PtTi3S4Te4 (P2/m) was studied in vdW-DF-cx, where its calculated VBM–CBM gap equals 0.0 eV.
Pb7SSe5Te (R3m) ([0001] axis strained uniaxially by +1.5%) was studied in r2SCAN, where its strain energy per atom equals 1.015 meV per atom and its uniaxial stress (+ tensile, − compressive) equals 0.746 GPa.
V2Ni3 intermetallic (I4/mmm) was studied in r2SCAN, where its heat of formation equals -0.1 eV per atom.
TiWMn4 intermetallic (P-3m1) was studied in MACE-MPA-0 (machine-learned potential), where its atomic volume equals 13 A^3/atom.
Within HSE06, Au2LaGeSb (P4/nmm) (remark: doubtful: it includes the strain energy of another functional's geometry) is found to have a heat of formation of -0.6 eV per atom.
Within vdW-DF3-opt2, Na2BrI (P4/mmm) is found to have a heat of formation of -1.7 eV per atom.
Within r2SCAN, Sr2LuNbO6 (C2/m) is found to have a crystallographic density Dx of 6.454 g/cm^3, a nearest-neighbor distance averaged over all atoms of 2.117 Å, an a-axis length of 10.01 Å, a lattice constant b of 5.811 Å, a unit cell dimension c of 5.843 Å and a ∠(a, c) of the conventional cell of 125.3 °.
Co3Pd2Ge3 (P3m1) (on the lattice of Co3Pd2Ni3) was studied in HSE06, where its net magnetic moment μ equals 0.6 μB/atom.
Within PBEsol, the barium silver phosphide BaAg2P2 (I4/mmm) is found to have a heat of formation of -0.5 eV per atom.
the silver gold indium antimonide AgAu2InSb2 (P-4m2) was studied in r2SCAN, where its heat of formation equals -0.1 eV per atom.
ZnBeCu4Ge2Se6Te2 (Pm) (+1.6% biaxial strain parallel to (001)) was studied in BEEF-vdW, where its strain energy per atom equals 3.684 meV per atom and its half-trace of the in-plane stress tensor (compression negative) equals 1.565 GPa.
LaPtGa2 intermetallic (Cmmm) (-4.5% biaxial strain parallel to (010)) was studied in r2SCAN, where its longest Pt–X distance (X = first-shell neighbor) equals 3.090 Å and its relative change in the (010) interplanar spacing equals 3.170 %.